Calculated properties

We ran r2SCAN meta-GGA on tetragonal (P42/nmc) ZrO2 with Al on 12.5% of the cation sites, Ge on 6.25% of the cation sites and compensating vacancies on 3.12% of the O sites (stress-free, one quasi-random Zr26Al4Ge2O62 cell) (remark: the same calculation in r2SCAN+rVV10 missed its lab check; the polar phase is strongly distorted; the tetragonal cell is distorted, and is tetragonal only on average) and found that its energy referenced to the polar Pca21 structure is -106.3 meV per formula unit.
We ran r2SCAN+rVV10 on Hf0.5Zr0.5O2 in the antipolar Pbca structure with a cation-site Sn doping level of 12.5% (stress-free, one quasi-random Hf14Zr14Sn4O64 cell) (remark: not checked against measurements) and found that its energy referenced to the polar Pca21 structure is -13.2 meV per formula unit.
We ran r2SCAN meta-GGA on antipolar orthorhombic (Pbca) ZrO2 with Dy on 6.25% of the cation sites and compensating vacancies on 1.56% of the O sites (stress-free, one quasi-random Zr30Dy2O63 cell) (remark: not checked against measurements) and found that its energy referenced to the polar Pca21 structure is -5.2 meV per formula unit.
When antipolar orthorhombic (Pbca) HfO2 with Ba on 3.12% of the cation sites and compensating vacancies on 1.56% of the O sites (stress-free, one quasi-random Hf31BaO63 cell) is calculated with r2SCAN+rVV10 (remark: not checked against measurements), the energy referenced to the polar Pca21 structure is -19.9 meV per formula unit.